DFT results

Within r2SCAN0, monoclinic ordered GeS<sub>0.5</sub>Se<sub>1.5</sub> (space group Cm, no. 8) is found to have a theoretical smallest direct gap of 3.140 eV.
Within HISS, orthorhombic intermetallic Au<sub>4</sub>AgSn (space group Cmmm, no. 65) (remark: doubtful: the k-mesh, or the interpolation on it, may be too coarse) is found to have an electronic density of states near the Fermi level (within about 0.2 eV) of 0.220 states/eV per atom.